r²SCAN+rVV10 run on rhombohedral Br8CaGe3 (space group R-3m) finished: E_exfol = 11.7 meV Å⁻², E_exf = 55 meV/atom, ionization potential (IP) of the isolated layer = 6.79 eV, χ (monolayer) = 3.91 eV
r²SCAN+rVV10 run on orthorhombic Li2IBr·2H2O (space group Pmm2) finished: E_exfol = 37.7 meV Å⁻², E_exf = 96 meV/atom, work function difference ΔΦ between the two faces of the monolayer = 0.68 eV, geometric thickness of one layer (without vdW radii) = 3.88 Å, repeat distance per layer in the bulk = 5.43 Å
r²SCAN+rVV10 run on orthorhombic LaSTe2 (space group Cmcm) finished: E_exfol = 24.0 meV Å⁻², E_exf = 54 meV/atom, Fermi-level DOS of the isolated layer = 0.16 per eV per atom, Φ_monolayer = 4.85 eV, geometric thickness of one layer (without vdW radii) = 8.86 Å
r²SCAN+rVV10 run on rhombohedral Cl8La6Se (space group R-3) finished: E_exfol = 14.3 meV Å⁻², E_exf = 43 meV/atom, Fermi-level DOS of the isolated layer = 0.48 per eV per atom, Φ_monolayer = 3.83 eV, geometric thickness of one layer (without vdW radii) = 6.69 Å
r²SCAN+rVV10 run on tetragonal Ni5SbSe2 (space group I4/mmm) finished: E_exfol = 30.6 meV Å⁻², E_exf = 52 meV/atom, Fermi-level DOS of the isolated layer = 0.63 per eV per atom, Φ_monolayer = 4.84 eV, geometric thickness of one layer (without vdW radii) = 6.39 Å
r²SCAN+rVV10 run on Cr2Ta2O11 (space group R-3m) finished: E_exfol = 23.9 meV Å⁻², E_exf = 42 meV/atom, ionization potential (IP) of the isolated layer = 8.71 eV, χ (monolayer) = 6.45 eV
r²SCAN+rVV10 run on triclinic B2GeO5 (space group P1) finished: E_exfol = 13.4 meV Å⁻², E_exf = 40 meV/atom, ionization potential (IP) of the isolated layer = 8.64 eV, χ (monolayer) = 2.70 eV
r²SCAN+rVV10 run on trigonal La3P2 (space group P-3m1) finished: E_exfol = 73.9 meV Å⁻², E_exf = 227 meV/atom, E_exf (lower-energy stacking) = 75.0 meV Å⁻², Fermi-level DOS of the isolated layer = 0.82 per eV per atom, Φ_monolayer = 3.22 eV
r²SCAN+rVV10 run on rhombohedral lead iodide (space group R-3m) finished: E_exfol = 11.3 meV Å⁻², E_exf = 68 meV/atom, E_exf (lower-energy stacking) = 11.4 meV Å⁻²
r²SCAN+rVV10 run on monoclinic CoPtTe4 (space group C2/m) finished: E_exfol = 36.6 meV Å⁻², E_exf = 163 meV/atom, E_exf (lower-energy stacking) = 37.2 meV Å⁻², Fermi-level DOS of the isolated layer = 0.31 per eV per atom, Φ_monolayer = 5.10 eV
r²SCAN+U+rVV10 run on monoclinic Br7IV3 (space group Cm) finished: E_exfol = 12.9 meV Å⁻², E_exf = 58 meV/atom, work function difference ΔΦ between the two faces of the monolayer = 0.18 eV, net moment μ_net of the free-standing layer = 7 μB per formula unit
r²SCAN+U+rVV10 run on trigonal Mn2NiO8 (space group P-3) finished: E_exfol = 18.6 meV Å⁻², E_exf = 36 meV/atom, ionization potential (IP) of the isolated layer = 8.53 eV, χ (monolayer) = 7.02 eV